* orthorhombic V2Fe5Pt (C222, no. 21): SCAN+rVV10 (remark: doubtful) net moment 1.1 μB per atom
* tetragonal Pd2GeSi(110) surface (P4mm, no. 99), 4.8 Å thick: DFT-PBEsol density of states within about 0.2 eV of the Fermi level 0.194 states/eV per atom